r2SCAN+rVV10 predicts that the reaction P-O + CH3OH → P-OCH3 + H-O of one molecule with one P-O bond in borophosphosilicate glass with three B and two P to 14 Si (modelled as Si28B6P4O75) (at one 1.57 Å bond picked as typical, with the attacked P bonded to 4 O, and the leaving O to 1 P and 1 Si at an angle of 123° to the bond, with the molecule beside it, before it reacts) (remark: the glass is a bond-switching model) has a distance of the departing oxygen atom from the attacked phosphorus atom of 1.56 angstrom, an internuclear distance r between the attacked phosphorus and the oxygen of the attacking molecule of 3.75 angstrom, an O(molecule)–H(transferred) distance of 0.98 angstrom and a distance between the leaving O and the transferred H of 3.51 angstrom.